{"compound": "amorphous SiO2 with 4.1×10¹⁴ OH/cm²", "system": "reaction O-H* + Ru(EtCp)(NC4H4) → O-Ru(EtCp)* + pyrrole (Ru(EtCp)(NC4H4) = (ethylcyclopentadienyl)(pyrrolyl)ruthenium) at a full inhibitor layer of acetic acid (bound by AcOH + OH* → C2H3O2* + H2O; 3.4 per nm²), less one molecule per cell,, 1.45 nm² cell, gas at 10 Pa", "method": "transition-state theory on r2SCAN+rVV10", "remark": "not checked against measurements; one patch of a glass that a learned potential made; the slab has a lower form; with estimated vibrations", "activation energy of the reaction from the adsorbed state, from the local Arrhenius slope at 250 °C [eV]": 1.36, "log10(A / s⁻¹) for the reaction from the adsorbed state at 250 °C": 12.1, "lg(k/s⁻¹) for the reaction starting from the adsorbed state, 250 °C": -1.0, "common logarithm of the rate coefficient for the reverse process (per second) at 250 °C": 10.0, "kB T² d ln k_des/dT for the gaseous product at 250 °C [eV]": 0.52, "log10 of the prefactor of desorption of the gaseous product in s⁻¹ at 250 °C": 17.7}
{"compound": "NH2/NH-terminated amorphous Si3N4 (4.3 NH2/nm², 4.3 NH/nm²)", "system": "reaction N-H* + SiMe2(C2H4CF3)(NMe2) → N-SiMe2(C2H4CF3)* + HNMe2 (SiMe2(C2H4CF3)(NMe2) = (dimethylamino)dimethyl(3,3,3-trifluoropropyl)silane), 1.16 nm² cell, gas at 10 Pa", "method": "transition-state theory on rev-vdW-DF2//r2SCAN+rVV10", "remark": "this method missed its lab check on sticking probabilities; its edge-sharing tetrahedra may be unusually reactive; one patch of a glass that a learned potential made; the slab has a lower form", "activation energy of the reaction from the adsorbed state, from the local Arrhenius slope at 250 °C [eV]": 1.32, "lg(k/s⁻¹) for the reaction starting from the adsorbed state, 250 °C": -1.7, "common logarithm of the rate coefficient for the reverse process (per second) at 250 °C": -2.6, "log10 of the reaction probability at 250 °C": -14.2}